DFT results

Crystal	Space group	Theory	Result
Ba1 Cu2 Sr2	P4/mbm	DFT (r2SCAN)	imaginary part of the interband dielectric function at 3 eV 5.6; imaginary part of the interband dielectric function at 5 eV 2.5
Hg1 Ir1 Ti6	Pm-3	DFT (r2SCAN)	unsigned on-site spin magnetic moment (Ti, w/ SOC) 0.28 μB
Mn2C	Pbcn	DFT (r2SCAN)	stiffness matrix element C11 270 GPa; stiffness matrix element C12 103 GPa; stiffness matrix element C13 72.9 GPa; stiffness matrix element C22 300 GPa; stiffness matrix element C23 88.8 GPa; stiffness matrix element C33 301 GPa
KMgAlCl6	P-31c	r2SCAN+rVV10 shifted to the HSE06 gap	refractive index in the long-wavelength limit 1.65; high-frequency relative permittivity 2.73; refractive index at a wavelength of 589 nm 1.67; static electronic birefringence 0.009; birefringence Δn at 589 nm 0.010; constringence 52
Cu3 La1 Pd2	Cmmm	DFT (r2SCAN)	partial DOS of La 5d states at EF per eV and La atom 0.60; partial DOS of La 4f states at EF per eV and La atom 0.060; partial DOS of Pd 4d states at EF per eV and Pd atom 0.13; partial DOS of Cu 3d states at EF per eV and Cu atom 0.076
Fe2 Rh3 V1	Cmmm	DFT (r2SCAN)	average volume of vanadium atoms by Bader partitioning 9.5 Å3; average volume of iron atoms by Bader partitioning 10.5 Å3; average volume of rhodium atoms by Bader partitioning 16.6 Å3
Cr1 Ta1	P6₃/mmc	DFT (r2SCAN)	net magnetization 0.00 μB/atom
V6 Zn1	R-3	DFT (r2SCAN)	n(V 3d) per atom summed over filled states 4.0; barycentre of the filled part of the V 3d band referenced to the Fermi energy -1.51 eV; n(Zn 3d) per atom summed over filled states 9.9; barycentre of the filled part of the Zn 3d band referenced to the Fermi energy -7.35 eV